crystal  space group  case  functional  remark  result
strontium aluminum silicide SrAl2Si2  P-3m1, trigonal  under an applied pressure of 1.5 GPa  r2SCAN meta-GGA  -  change in volume -2.222 %
zirconium bismuth arsenide Zr5Bi3As  P6_3/mcm, hexagonal  -  MACE-MPA-0 (machine-learned potential)  -  shear modulus (Hill average) 63.41 GPa; Young's modulus (Hill average) 159.5 GPa; elastic constant C11 212.1 GPa; elastic constant C12 74.43 GPa; elastic constant C13 68.85 GPa; elastic constant C33 152.3 GPa
zircon-type ScPO4  I4_1/amd, tetragonal  -0.75% strain applied along the [110] axis  PET-OMat-S (machine-learned potential)  -  energy relative to the unstrained cell 0.200 meV/atom; uniaxial stress, positive in tension -0.800 GPa
Sb2AlP2As  Cm, monoclinic  at the lattice parameters of Sb2GaP2As  PBE+D3(BJ)  doubtful: the gap is so narrow that the bands may be inverted  hole mass (harmonic mean over directions) 0.398 m_e
LiCH3S3  Pna2_1, orthorhombic  -  MACE-MPA-0+D3(BJ) (machine-learned potential)  -  formation energy -0.3 eV per atom
palladium platinum silicide PdPt3Si4  Pm, monoclinic  -  PET-OMat-S (machine-learned potential)  -  formation energy -0.6 eV per atom
tungsten molybdenum sulfide WMoS4  -  2D sheet  r2SCAN meta-GGA  -  ionization energy 5.9 eV
GeSiCSn  Pmn2_1, orthorhombic  -  DFT (PBEsol)  -  lattice constant a 3.104 Å; lattice constant b 8.644 Å; lattice constant c 5.011 Å; density 5.718 g/cm³; mean distance to the nearest neighbour 2.139 Å
delta-CsPbI3  Pnma, orthorhombic  -  DFT (PBE)  doubtful: it includes the strain energy of another functional's geometry  energy relative to the Pm-3m structure -34.26 meV/atom
GeSb2Te4  -  sheet  PET-MAD-S 1.6 (machine-learned potential)  doubtful: it includes the strain energy of another functional's geometry  formation energy -0.1 eV per atom
In4P3Sb  P3m1, trigonal  at the lattice parameters of In4As3Sb  DFT (PBE)  -  shear modulus (Hill average) 23.38 GPa; Young's modulus (Hill average) 56.87 GPa; elastic constant C11 65.15 GPa; elastic constant C12 21.31 GPa; elastic constant C13 12.30 GPa; elastic constant C33 78.77 GPa
Ga2SeS  P-6m2, hexagonal  -  GW (G₀W₀@PBEsol)  -  computed smallest direct gap 1.931 eV